{"formula": "In3AsSe6", "sg": "P-1", "case": "substitutional Sn impurity at the In site, atomic position 2i: 0.04, 0.17, 0.12", "xc": "DD-RSH-CAM", "E(+/0) - E_VBM [eV]": 1.19, "E_CBM - E(+/0) [eV]": 0.40, "E(0/−) - E_VBM [eV]": 1.22, "E_CBM - E(0/−) [eV]": 0.37}
{"formula": "Zr3O3N2", "sg": "Cmcm", "case": "substitutional Ni impurity at the Zr site, direct coordinates 0 0.19 0.25, Wyckoff symbol 4c", "xc": "r2SCAN with HSE06 band edges", "E(2−/3−) - E_VBM [eV]": 3.84, "E_CBM - E(2−/3−) [eV]": 0.24, "E(3−/4−) - E_VBM [eV]": 4.04, "E_CBM - E(3−/4−) [eV]": 0.04}
{"formula": "GaPSeS3", "sg": "P1", "case": "Ga vacancy", "xc": "DFT-HSE06", "remark": "further charges may be stable", "E(3+/+) - E_VBM [eV]": 0.30, "E_CBM - E(3+/+) [eV]": 2.84, "E(+/−) - E_VBM [eV]": 1.05, "E_CBM - E(+/−) [eV]": 2.08, "E(−/3−) - E_VBM [eV]": 2.16, "E_CBM - E(−/3−) [eV]": 0.97}
{"formula": "MgCdTe2", "sg": "R3m", "case": "Te on Cd's site", "xc": "DFT-HSE06", "E(2+/+) - E_VBM [eV]": 0.28, "E_CBM - E(2+/+) [eV]": 1.94, "E(+/0) - E_VBM [eV]": 0.58, "E_CBM - E(+/0) [eV]": 1.64, "E(0/2−) - E_VBM [eV]": 1.59, "E_CBM - E(0/2−) [eV]": 0.63}
{"formula": "Hf3SiO8", "sg": "I-42m", "case": "H interstitial", "xc": "DFT-HSE06", "E(+/−) - E_VBM [eV]": 4.25, "E_CBM - E(+/−) [eV]": 2.07}
{"formula": "Ag2CuAsS4", "sg": "I-4", "case": "Ag vacancy, site 2c at 0 0.5 0.25", "xc": "DFT-HSE06", "E(0/−) - E_VBM [eV]": 0.10, "E_CBM - E(0/−) [eV]": 1.24}
{"formula": "C4H2Cl2N4O2", "sg": "C2/c", "case": "Cl vacancy, site (0.16, 0.24, 0.36), multiplicity 8, Wyckoff letter f", "xc": "r2SCAN+rVV10 with HSE06 band edges", "remark": "further charges may be stable", "E(+/0) - E_VBM [eV]": 0.51, "E_CBM - E(+/0) [eV]": 2.99}
{"formula": "chalcopyrite CuGaSe2", "sg": "I-42d", "case": "interstitial Cu", "xc": "r2SCAN with HSE06 band edges", "E(+/0) - E_VBM [eV]": 1.34, "E_CBM - E(+/0) [eV]": 0.01}
{"formula": "HfZrO4", "sg": "Cmmm", "case": "Fe on Hf's site", "xc": "DFT-HSE06", "remark": "further charges may be stable", "E(2+/0) - E_VBM [eV]": 0.37, "E_CBM - E(2+/0) [eV]": 4.94, "E(0/−) - E_VBM [eV]": 0.54, "E_CBM - E(0/−) [eV]": 4.77, "E(−/2−) - E_VBM [eV]": 2.98, "E_CBM - E(−/2−) [eV]": 2.32}
{"formula": "Ba2Si5N8", "sg": "Pmn2_1", "case": "substitutional Al impurity at the Si site, Wyckoff 4b, (x, y, z) = (0.25, 0.66, 0.19)", "xc": "r2SCAN with HSE06 band edges", "E(0/−) - E_VBM [eV]": 1.00, "E_CBM - E(0/−) [eV]": 3.13}
{"formula": "MgK2H4", "sg": "I4/mmm", "case": "substitutional Ba impurity at the K site", "xc": "DFT-HSE06", "E(+/0) - E_VBM [eV]": 4.08, "E_CBM - E(+/0) [eV]": 0.43}
{"formula": "half-Heusler PdScSb", "case": "substitutional Ge impurity at the Sb site", "xc": "r2SCAN with HSE06 band edges", "E(0/−) - E_VBM [eV]": 0.02, "E_CBM - E(0/−) [eV]": 0.45}